{"compound": "5-layer stack of MoS2 in AbA BcB AbA BcB CbC stacking", "system": "sites lettered from the bottom, anions in capitals", "method": "rev-vdW-DF2", "remark": "not checked against measurements", "theoretical VBM–CBM gap [eV]": 0.95}
{"compound": "Pca21-phase ZrO2 doped with 6.25% Y and 6.25% Gd (cation-site basis) and containing 3.12% compensating O vacancies (O-site basis)", "system": "stress-free, one quasi-random Zr28Y2Gd2O62 cell", "method": "LDA", "remark": "not checked against measurements; a more distorted form of the stress-free polar phase is lower; 4f levels left out", "theoretical VBM–CBM gap (counting any defect levels) [eV]": 3.47}
{"compound": "B-doped polar orthorhombic ZrO2 (Pca2₁) with B on 6.25% of cation sites and charge-compensating vacancies on 1.56% of O sites", "system": "stress-free, one quasi-random Zr30B2O63 cell", "method": "LDA", "remark": "not checked against measurements", "theoretical VBM–CBM gap (counting any defect levels) [eV]": 3.63}
{"compound": "polar orthorhombic (Pca21) ZrO2", "system": "(011) film at -2% biaxial strain", "method": "HSE06 on r²SCAN+rVV10 geometries", "remark": "not checked against measurements", "theoretical VBM–CBM gap [eV]": 5.58}